Computed values

* NiIr3Ge4 (Pm): r2SCAN interband contribution to ε2 at 0.5 eV 26, interband contribution to ε2 at 0.75 eV 16, interband contribution to ε2 at 1 eV 17, interband contribution to ε2 at 1.25 eV 19, interband contribution to ε2 at 1.5 eV 21, interband contribution to ε2 at 2 eV 15